First-principles data

Calculations on In4GaPAs4 in Cm with B1WC yield a theoretical largest energy gap near the Fermi level of 0.357 eV and a theoretical ε(lowest unoccupied) − ε(highest occupied) of 0.357 eV.

With r2SCAN+D3(BJ), we obtain for neutral Ga_S in Ga2SeS in R-3m (32-atom cell, from the pure elements) an E_f of 3.61 eV.

With PBEsol, we obtain for W_Se in Rb2SeCl6 in Fm-3m (1 in 4) a theoretical largest energy gap near the Fermi level of 1.977 eV and a theoretical ε(lowest unoccupied) − ε(highest occupied) of 0.000 eV.

With PBEsol+D3, we obtain for Cd2STe(100) surface in Pmn21 (13.1 Å film) (remark: doubtful: it includes the strain energy of another functional's geometry) a surface energy per unit area of 0.43 J/m2.